## B7O9F3 in R3
DFT-PBE results
formation energy: -2.46 eV/atom